Computed values

DFT-HSE06 gives neutral arsenic on the gallium site (As_Ga) (next to 2 P and 2 Sb) in Ga4P2AsSb in P-4m2 (32-atom cell) a calculated widest gap near the Fermi level of 0.287 eV and a calculated gap between filled and empty levels of 0.287 eV. DFT-HSE06 predicts that a neutral Ti vacancy (site 3 of 4) in Ti6RuCu5 in Cm (36-atom cell) has a density of states within about 0.4 eV of the Fermi level of 0.568 states/eV per atom.